DFT results

TlIn$_2$P$_3$ (P3m1), [1$\bar{1}$00] axis strained uniaxially by +3%
functional: PBEsol
energy relative to the unstrained structure: 5.683 meV atom⁻¹
applied uniaxial stress (σ > 0 for tension): 2.414 GPa

HgZnSTe (P3m1), P = 6 GPa
functional: PBEsol
volume per atom: 24.0 Å^3/atom

Cd3ZnSe2Te2 (Cm), -2% uniaxial strain along [001]
functional: r2SCAN
volume per atom: 30.0 Å^3/atom

alpha-lithium metaborate
functional: r2SCAN
CBM effective mass: 0.63 m_e

RuRh (C2), P = 16 GPa
functional: LAK
density of electronic states g(E) within roughly 0.2 eV on either side of the Fermi level: 0.857 states/eV per atom

Pd2GeSi (Pmc21), +2.25% shear strain between [001] and [010]
functional: r2SCAN
density of electronic states g(E) within roughly 0.2 eV on either side of the Fermi level: 0.240 states/eV per atom

Zr$_3$Fe$_4$Sb$_2$ (P$\bar{6}$2m)
functional: PBE
remark: doubtful: the average over energy may be far from the value at the Fermi level itself, and can even change the other way
density of electronic states g(E) within roughly 0.2 eV on either side of the Fermi level: 0.812 states/eV per atom

GeSi3 (P2/m), +1% uniaxial strain along [100], other dimensions held
functional: Tersoff (force field)
energy relative to the unstrained structure: 1.167 meV atom⁻¹
applied uniaxial stress (σ > 0 for tension): 1.800 GPa

Mo$_4$IrPt$_2$Ag (Pmm2)
functional: MACE-MPA-0 (machine-learned potential)
compression modulus: 270 GPa

rhombohedral RbGeI3 (R3m), -3% biaxial strain in the (10-10) plane
functional: PBEsol
average in-plane stress (tensile positive): -1.229 GPa

Cr$_2$PAs (Pmn2$_1$), [010] axis strained by +3%, remaining dimensions unchanged
functional: LDA
density of electronic states g(E) within roughly 0.2 eV on either side of the Fermi level: 0.959 states/eV per atom
spin polarisation near the Fermi level: 39.81 %
largest on-site spin moment: 1.081 μB

Tl$_6$FeO$_4$ (P6$_3$mc)
functional: r2SCAN
largest on-site spin moment: 3.930 μB

Ge$_2$SSe (Pmn2$_1$), (010) in-plane biaxial strain of -1.6%
functional: rev-vdW-DF2
a-axis length: 3.728 angstrom
length of lattice vector b: 10.88 angstrom
c-axis lattice parameter: 4.283 angstrom
ρ$_{calc}$: 4.899 g cm⁻³
mean nearest-neighbour (NN) spacing: 2.508 angstrom
shortest S–X distance (X in the first shell): 2.448 angstrom

hexagonal close-packed technetium
functional: SevenNet-l3i5 (machine-learned potential)
c$_{44}$: 52.37 GPa
Poisson's ratio (Voigt–Reuss–Hill average): 0.413
longitudinal sound velocity v$_l$ (polycrystalline): 5.716 km s⁻¹
isotropic aggregate V$_S$: 2.203 km s⁻¹
Debye temperature from elastic constants: 304.3 K
experiment: Poisson's ratio 0.316 (hcp, polycrystal, 78 K), longitudinal speed of sound 6220 m/s (hcp, polycrystal, 298 K), transverse speed of sound 3270 m/s (hcp, polycrystal, 298 K), Debye temperature 422 K (hexagonal)

corundum-type gallium oxide, (11$\bar{2}$0) in-plane biaxial strain of -0.5%
functional: HSE06@PBE
calculated bandgap energy: 4.03 eV
experiment: unstrained Ga2O3 (α, corundum, R-3c): band gap 5.1 eV

Ba$_3$FeSb$_3$ (Cmce)
functional: PBE
largest on-site spin moment: 2.960 μB

HfV5CN5 (P3m1), -1.2% biaxial strain in the (0001) plane
functional: PBE
volume per atom: 9.3 Å^3/atom

WMoS$_4$ (P$\bar{6}$m2), (0001) in-plane biaxial strain of +1.5%
functional: LDA
CBM effective mass: 0.63 m_e

PbSnP$_2$ (R3m)
functional: LDA
remark: doubtful: the gap is so narrow that the bands may be inverted
CBM effective mass: 0.35 m_e

Ce$_3$Tl (Pm$\bar{3}$m), (001) in-plane biaxial strain of +2%
functional: PBEsol
volume per atom: 26.5 Å^3/atom

α-silicon nitride, +2.4% biaxial strain in (0001), no Poisson relaxation
functional: vdW-DF-cx
remark: doubtful: it includes the strain energy of another functional's geometry
energy relative to the unstrained structure: 0.636 meV atom⁻¹

InGaS$_2$, sheet
functional: PBEsol
lowest zone-centre optic mode frequency (negative when imaginary): 53.79 cm-1

Li$_3$La (P4/mmm)
functional: PBE
volume per atom: 26.9 Å^3/atom

In$_6$P$_5$As (Cm)
functional: optB88-vdW
remark: doubtful: the gap is so narrow that the bands may be crossed or inverted
calculated bandgap energy: 0.12 eV

KTlCl2 (P-3m1)
functional: RPBE
compression modulus: 15 GPa

bismuth oxyselenide (I4/mmm)
functional: MACE-MPA-0 (machine-learned potential)
compression modulus: 88 GPa

cubic scandium nitride, P = 20 GPa
functional: LDA
density of electronic states g(E) within roughly 0.2 eV on either side of the Fermi level: 0.041 states/eV per atom

Cs2Ni2Cl3I3 (Cm), +1% uniaxial strain along [001]
functional: CHGNet 0.3.0+D3(BJ) (machine-learned potential)
volume per atom: 31.6 Å^3/atom

SrHfRu$_4$Si$_4$ (C2/m), (010) in-plane biaxial strain of -0.8%
functional: PET-MAD-S 1.6 (machine-learned potential)
volume per atom: 16.1 Å^3/atom

InGaSb$_2$ (P3m1)
functional: r2SCAN+D3(BJ)
compression modulus: 49 GPa

ScBi (Fm-3m), on the lattice of ScSb
functional: r2SCAN
calculated bandgap energy: 0.00 eV

Sr2In3As3 (P4mm)
functional: PBEsol
ρ$_{calc}$: 6.048 g cm⁻³
mean nearest-neighbour (NN) spacing: 2.987 angstrom
a-axis length: 4.497 angstrom
c-axis lattice parameter: 10.11 angstrom
mean distance between the strontium site and the 12 closest atoms: 3.353 angstrom